We ran GGA-PBEsol on Al3In2Sc2N7 (space group R3m) (+3% biaxial strain in the (0001) plane) and found that its directionally averaged hole effective mass (harmonic mean) is 0.632 mₑ, its E_strain is 27.64 meV per atom and its half-trace of the in-plane stress tensor (compression negative) is 13.74 GPa. When PtSrSb (space group P-6m2) is calculated with GGA-PBEsol, the lowest zone-centre optic mode frequency (negative when imaginary) is 74.71 cm-1. We ran GGA-PBEsol on SnHgNi2 (space group P6mm) and found that its electronic density of states near the Fermi level (within about 0.4 eV) is 0.642 states/eV per atom and its energy relative to the ordered P-6m2 structure is 7.550 meV per atom. When AlPtRhFe (space group Pmmm) is calculated with RPBE, the electronic density of states near the Fermi level (within about 0.2 eV) is 0.716 states/eV per atom, the mean Fermi speed is 3.041 10⁵ m/s, the spin polarization P close to the Fermi level is -68.14 % and the largest single-site spin moment (m_max) is 2.958 Bohr magnetons.